First-principles data

Within rev-vdW-DF2//r²SCAN+rVV10, (3-aminopropyl)triethoxysilane adsorbed on dried amorphous SiO2, with strained, exposed Si and 1.4 free OH per nm² (coverage 0.69 per nm², intact) (remark: the same calculation in r2SCAN+rVV10 missed its lab check; one small patch, and a learned potential made the glass; the surface is metastable, as it has a lower form) is found to have a binding energy to the surface (negative if bound) of -2.50 eV.

Within LAK on r²SCAN geometries, an O atom (neighbours Ga at 1.88 Å (which has 4 O), Ga at 1.91 Å (4 O), Zn at 2.05 Å (4 O), Zn at 2.23 Å (4 O); 2.73 Å from the defect) at an O vacancy holding two H (charge 0; as two H on metals; the missing O was bonded to 2 Ga and 1 Zn; nearest metals Ga at 1.9 Å, Zn at 2.1 Å, Ga at 2.5 Å, Ga at 3.1 Å and Zn at 3.4 Å) in InGaZnO4 in the amorphous phase (remark: such values missed their lab check; a learned potential made the glass) is found to have a ¹⁷O quadrupolar coupling constant C_Q of 3.84 MHz and a quadrupole asymmetry parameter η of 0.42.